Computed values

crystal  system  functional  remark  result
amorphous-phase InGaZnO4  O atom (bonded to 1 In, 1 Ga and 1 Zn; to 1 In, 1 Ga and 2 Zn without the defect; 3.83 Å from the defect) at interstitial H (charge +1; as a hydroxyl; nearest metals Ga at 2.5 Å, Ga at 2.5 Å, In at 2.8 Å, In at 2.8 Å and Ga at 3.2 Å)  LAK on r2SCAN geometries  such values missed their lab check; a learned potential made the glass; includes a lasting rearrangement of the glass  C_Q(¹⁷O) 4.24 MHz
amorphous InGaZnO_x (In/Ga/Zn molar ratio 3/2/1)  O atom (bonded to 2 In and 1 Ga; to 2 In and 2 Ga without the defect; 2.57 Å from the defect) at interstitial H (charge -1; as a hydroxyl; nearest metals Ga at 2.4 Å, In at 2.7 Å, Ga at 2.8 Å, Ga at 3.0 Å and Ga at 3.0 Å)  LAK on r2SCAN geometries  such values missed their lab check; a learned potential made the glass; metals trap two of the electrons, and in HSE06 such forms are almost never as stable as charge +1  C_Q(¹⁷O) 2.98 MHz
amorphous indium-gallium oxide (2:1 In:Ga)  O atom (bonded to 3 In and 1 Ga; 2.97 Å from the defect) at an O vacancy (charge +2; the missing O was bonded to 2 In and 1 Ga; nearest metals In at 2.2 Å, In at 2.2 Å, Ga at 2.9 Å, In at 3.1 Å and Ga at 3.2 Å)  LAK on r2SCAN geometries  such values missed their lab check; a learned potential made the glass  C_Q(¹⁷O) -1.06 MHz
amorphous In-Ga oxide (In:Ga = 1:2)  O atom (of a hydroxyl; neighbours Ga at 2.06 Å (which has 6 O), Ga at 2.08 Å (4 O), In at 2.23 Å (6 O); H at 1.034 Å; 1.03 Å from the defect) at interstitial H (charge -1; as a hydroxyl; nearest metals In at 2.5 Å, In at 2.5 Å, Ga at 2.5 Å, Ga at 2.6 Å and In at 2.6 Å)  HSE06 on r2SCAN geometries  such values missed their lab check; a learned potential made the glass; metals trap two of the electrons, and in HSE06 such forms are almost never as stable as charge +1  C_Q(¹⁷O) -2.41 MHz; η_Q 0.86
amorphous InGaZnO_x (In/Ga/Zn molar ratio 2/3/1)  O atom (bonded to 3 In and 1 Zn; 3.06 Å from the defect) at an O vacancy (charge 0; the missing O was bonded to 2 In and 2 Ga; nearest metals Ga at 1.6 Å, In at 1.8 Å, In at 2.5 Å, Ga at 2.8 Å and Zn at 2.9 Å)  r2SCAN meta-GGA  such values missed their lab check; a learned potential made the glass  C_Q(¹⁷O) 2.94 MHz; η_Q 0.89
amorphous indium-gallium oxide (3:1 In:Ga)  O atom (bonded to 4 In; 2.80 Å from the defect) at an O vacancy (charge +2; the missing O was bonded to 3 In and 1 Ga; nearest metals In at 2.0 Å, In at 2.0 Å, Ga at 2.2 Å, In at 2.6 Å and Ga at 3.7 Å)  LAK on r2SCAN geometries  such values missed their lab check; a learned potential made the glass  C_Q(¹⁷O) 6.04 MHz
amorphous InGaZnO_x (In/Ga/Zn molar ratio 1/2/1)  O atom (bonded to 3 Ga; 3.26 Å from the defect) at an O vacancy holding two H (charge +2; as one H on metal and a hydroxyl; the missing O was bonded to 2 Ga and 1 Zn; nearest metals Ga at 1.7 Å, Zn at 2.1 Å, Ga at 2.9 Å, Ga at 3.1 Å and Zn at 3.3 Å)  HSE06 on r2SCAN geometries  such values missed their lab check; a learned potential made the glass; includes a lasting rearrangement of the glass  C_Q(¹⁷O) 4.24 MHz
amorphous indium-gallium oxide (1:5 In:Ga)  O atom (bonded to 4 Ga at 1.88 to 2.17 Å), defect-free, quenched sample 5  LAK on r2SCAN geometries  such values missed their lab check; a learned potential made the glass  C_Q(¹⁷O) -1.89 MHz
amorphous gallium-zinc oxide (1:1 Ga:Zn)  O atom (bonded to 3 Ga at 1.85 to 1.87 Å), defect-free, quenched sample 5  r2SCAN with semicore states  such values missed their lab check; a learned potential made the glass  C_Q(¹⁷O) 5.42 MHz
amorphous InGaZnO_x (In/Ga/Zn molar ratio 2/1/2)  O atom (bonded to 1 In, 1 Ga and 1 Zn at 1.84 to 2.17 Å), defect-free, quenched sample 6  LAK on r2SCAN geometries  such values missed their lab check; a learned potential made the glass  C_Q(¹⁷O) 4.51 MHz
amorphous indium-gallium oxide (1:1 In:Ga)  O atom (bonded to 2 In and 1 Ga; 2.94 Å from the defect) at interstitial H (charge -1; as a hydroxyl; nearest metals Ga at 2.3 Å, Ga at 2.5 Å, In at 2.6 Å, Ga at 2.6 Å and In at 2.9 Å)  LAK on r2SCAN geometries  such values missed their lab check; a learned potential made the glass; metals trap two of the electrons, and in HSE06 such forms are almost never as stable as charge +1; includes a lasting rearrangement of the glass  C_Q(¹⁷O) 5.48 MHz
amorphous In-Zn oxide (In:Zn = 1:2)  O atom (bonded to 1 In and 3 Zn; 3.71 Å from the defect) at an O vacancy (charge +2; the missing O was bonded to 4 Zn; nearest metals Zn at 2.0 Å, Zn at 2.4 Å, Zn at 2.8 Å, Zn at 2.8 Å and Zn at 3.1 Å)  HSE06 on r2SCAN geometries  such values missed their lab check; a learned potential made the glass; includes a lasting rearrangement of the glass; the sign means little, as η is near 1  C_Q(¹⁷O) -2.65 MHz
amorphous In2O3  O atom (bonded to 3 In; 3.75 Å from the defect) at an O vacancy (charge +2; the missing O was bonded to 4 In; nearest metals In at 2.1 Å, In at 2.1 Å, In at 2.6 Å, In at 3.0 Å and In at 3.5 Å)  LAK on r2SCAN geometries  such values missed their lab check; a learned potential made the glass  C_Q(¹⁷O) 4.78 MHz
amorphous indium-zinc oxide (2:1 In:Zn)  O atom (bonded to 3 In; 2.58 Å from the defect) at an O vacancy holding two H (charge 0; as two H on metals; the missing O was bonded to 4 In; nearest metals In at 1.9 Å, In at 2.1 Å, In at 2.4 Å, In at 2.6 Å and In at 3.4 Å)  LAK on r2SCAN geometries  such values missed their lab check; a learned potential made the glass  C_Q(¹⁷O) 4.05 MHz
amorphous indium-zinc oxide (5:1 In:Zn)  O atom (bonded to 3 In; to 4 In without the defect; 2.70 Å from the defect) at an O vacancy holding two H (charge +2; as one H on metal and a hydroxyl; the missing O was bonded to 2 In and 1 Zn; nearest metals Zn at 1.9 Å, In at 2.3 Å, In at 2.5 Å, Zn at 2.7 Å and In at 3.4 Å)  HSE06 on r2SCAN geometries  such values missed their lab check; a learned potential made the glass  C_Q(¹⁷O) 5.97 MHz
amorphous gallium-zinc oxide (2:1 Ga:Zn)  O atom (bonded to 1 Ga and 2 Zn; 2.80 Å from the defect) at an O vacancy (charge 0; the missing O was bonded to 2 Ga and 1 Zn; nearest metals Zn at 1.5 Å, Ga at 1.6 Å, Ga at 1.8 Å, Ga at 3.1 Å and Ga at 3.3 Å)  r2SCAN meta-GGA  such values missed their lab check; a learned potential made the glass  C_Q(¹⁷O) 5.22 MHz; η_Q 0.85
amorphous InGaZnO_x (In/Ga/Zn molar ratio 1/4/1)  O atom (bonded to 3 Ga; 2.43 Å from the defect) at interstitial H (charge -1; as H on metal; nearest metals Ga at 1.7 Å, Ga at 1.8 Å, Ga at 2.7 Å, Ga at 2.9 Å and Zn at 3.2 Å)  r2SCAN meta-GGA  such values missed their lab check; a learned potential made the glass; usually not the lowest form at this charge  C_Q(¹⁷O) 5.60 MHz; η_Q 0.14
amorphous InGaZnO_x (In/Ga/Zn molar ratio 10/1/1)  O atom (bonded to 4 In; 3.38 Å from the defect) at interstitial H (charge -1; as a hydroxyl; nearest metals In at 2.7 Å, In at 2.8 Å, Zn at 2.9 Å, In at 3.2 Å and In at 3.3 Å)  HSE06 on r2SCAN geometries  such values missed their lab check; a learned potential made the glass; it may ionize in a larger cell; metals trap two of the electrons, and in HSE06 such forms are almost never as stable as charge +1  C_Q(¹⁷O) -2.40 MHz
amorphous gallium-zinc oxide (1:2 Ga:Zn)  O atom (bonded to 2 Ga and 1 Zn; 2.52 Å from the defect) at an O vacancy holding two H (charge +2; as one H on metal and a hydroxyl; the missing O was bonded to 2 Ga and 1 Zn; nearest metals Ga at 1.9 Å, Ga at 1.9 Å, Ga at 2.9 Å, Zn at 3.0 Å and Zn at 3.3 Å)  r2SCAN meta-GGA  such values missed their lab check; a learned potential made the glass; the sign means little, as η is near 1  C_Q(¹⁷O) 5.39 MHz; η_Q 0.91
amorphous Ga-Zn oxide (Ga:Zn = 1:5)  O atom (bonded to 3 Zn; to 4 Zn without the defect; 3.16 Å from the defect) at interstitial H (charge -1; as a hydroxyl; nearest metals Zn at 2.4 Å, Zn at 2.5 Å, Zn at 2.5 Å, Zn at 2.6 Å and Ga at 2.8 Å)  HSE06 on r2SCAN geometries  such values missed their lab check; a learned potential made the glass; metals trap two of the electrons, and in HSE06 such forms are almost never as stable as charge +1; includes a lasting rearrangement of the glass  C_Q(¹⁷O) 3.74 MHz
amorphous Ga-Zn oxide (Ga:Zn = 5:1)  O atom (bonded to 3 Ga at 1.87 to 1.93 Å), defect-free, quenched sample 3  LAK on r2SCAN geometries  such values missed their lab check; a learned potential made the glass  C_Q(¹⁷O) 5.24 MHz
amorphous In-Zn oxide (In:Zn = 1:5)  O atom (bonded to 1 In and 3 Zn; 3.03 Å from the defect) at an O vacancy (charge +2; the missing O was bonded to 2 In and 2 Zn; nearest metals In at 2.2 Å, Zn at 2.2 Å, In at 2.4 Å, Zn at 2.5 Å and Zn at 3.2 Å)  HSE06 on r2SCAN geometries  such values missed their lab check; a learned potential made the glass; the structure isn't a minimum in HSE06  C_Q(¹⁷O) -1.69 MHz
amorphous InGaZnO_x (In/Ga/Zn molar ratio 3/1/1)  O atom (bonded to 3 In; 3.94 Å from the defect) at interstitial H (charge +1; as a hydroxyl; nearest metals In at 2.4 Å, Zn at 2.5 Å, Zn at 2.6 Å, In at 2.6 Å and In at 2.6 Å)  HSE06 on r2SCAN geometries  such values missed their lab check; a learned potential made the glass  C_Q(¹⁷O) 5.21 MHz
amorphous In-Ga-Zn oxide (In:Ga:Zn = 4:2:3)  O atom (bonded to 3 In and 1 Zn; 3.06 Å from the defect) at an O vacancy (charge +2; the missing O was bonded to 2 In, 1 Ga and 1 Zn; nearest metals In at 2.1 Å, Zn at 2.3 Å, Ga at 2.5 Å, In at 2.7 Å and In at 3.4 Å)  LAK on r2SCAN geometries  such values missed their lab check; a learned potential made the glass  C_Q(¹⁷O) 2.24 MHz
amorphous InGaZnO_x (In/Ga/Zn molar ratio 1/3/6)  O atom (bonded to 1 Ga and 3 Zn; 3.26 Å from the defect) at interstitial H (charge -1; as a hydroxyl; nearest metals Zn at 2.6 Å, Zn at 2.6 Å, Zn at 2.6 Å, Ga at 2.7 Å and Zn at 2.7 Å)  HSE06 on r2SCAN geometries  such values missed their lab check; a learned potential made the glass; metals trap two of the electrons, and in HSE06 such forms are almost never as stable as charge +1; includes a lasting rearrangement of the glass  C_Q(¹⁷O) 1.25 MHz
amorphous In-Ga-Zn oxide (In:Ga:Zn = 4:1:1)  O atom (bonded to 4 In; 3.57 Å from the defect) at an O vacancy (charge +2; the missing O was bonded to 3 In and 1 Ga; nearest metals Ga at 2.3 Å, In at 2.6 Å, In at 2.6 Å, In at 2.6 Å and Zn at 2.7 Å)  HSE06 on r2SCAN geometries  such values missed their lab check; a learned potential made the glass  C_Q(¹⁷O) 3.04 MHz
amorphous-phase Ga2O3  O atom (bonded to 3 Ga; 3.26 Å from the defect) at an O vacancy holding one H (charge -1; as H on metal; the missing O was bonded to 3 Ga; nearest metals Ga at 1.7 Å, Ga at 1.9 Å, Ga at 2.1 Å, Ga at 3.1 Å and Ga at 3.3 Å)  LAK on r2SCAN geometries  such values missed their lab check; a learned potential made the glass; metals trap two of the electrons; includes a lasting rearrangement of the glass  C_Q(¹⁷O) 4.54 MHz